DFT results

Calculations on the etch step (*O)SiCl3 + HCl(g) + H2O(g) → *OH + H2O(g) + SiCl4(g) (HCl breaking the last Si-O back bond, with H2O as the proton's relay; once the site has reacted with 2 HCl) on SiO2(101) (α-cristobalite, 4.9 Cl/nm²) (1.63 nm² surface cell) with RPBE//r2SCAN+rVV10 (remark: r2SCAN+rVV10 missed its lab check on barriers) yield an activation barrier (from the adsorbed state) of 2.08 eV, a transition-state energy (relative to the separated reactants) of 2.26 eV, a reverse barrier (from the adsorbed products) of 2.77 eV and an overall barrier (largest rise from any state to a later one, desorption included) of 2.26 eV.